DFT results

Compound  Space group  Method  DOS within ~0.4 eV of EF [states/eV per atom]
Ga2SSb2Te5  Cm  optB88-vdW  0.233
La3MgO  Pm-3m  rev-vdW-DF2  0.803